formula, space group, system, method, remark, result
Hf₂Se₃Te, C2/m, "neutral Se vacancy (site 1 of 3), 24 atoms/cell", r2SCAN+D3(BJ), -, average nearest-neighbor outward relaxation at the defect site 0.044 angstrom; largest displacement magnitude among host-lattice atoms 0.059 angstrom
Yb2Ni4AsP3, Amm2, -, MACE-MPA-0 (machine-learned potential), -, E_form -0.92 eV/atom
CoMnNiSe₃, P2₁/m, -, PBEsol+DMFT, -, max. long-lived d moment (PM state) 3.407 Bohr magnetons; largest instantaneous d-shell magnetic moment 3.628 Bohr magnetons
Al₂As₂InSb, I4̄m2, "Ge dopant on an As site, 1 in every 10 substituted", DFT-PBEsol, doubtful, substitution energy 1.27 eV